First-principles data

According to rev-vdW-DF2, the reaction Ru(cymene)(tmm)* → Ru(tmm)* + cymene* on Ru(0001) precovered with 5.0 H per nm² (1.59 nm² cell, cymene: p-cymene, tmm: trimethylenemethane) (remark: the search may have missed a lower arrangement of the layer; the saddle is mainly another motion than the bond's breaking) has a ruthenium-carbon distance in the activated complex (bond being broken) of 2.23 Å, a magnitude of the TS imaginary frequency with the slab atoms held fixed of 36 1/cm, a q_Bader(ads) at the TS of -0.16 e and a ZPVE correction to the forward barrier height of -0.06 eV. According to rev-vdW-DF2, Ru(CO)5(ads) → Ru(CO)4(ads) + CO(ads) on the Al-terminated (100) surface of RuAl at a CH3CH(CH2)CH3 precoverage of 3.1 nm⁻² (surface cell area 1.61 nm²) has a ruthenium-carbon distance in the activated complex (bond being broken) of 2.74 Å, a magnitude of the TS imaginary frequency with the slab atoms held fixed of 65 1/cm, a q_Bader(ads) at the TS of -2.67 e and a ZPVE correction to the forward barrier height of -0.03 eV.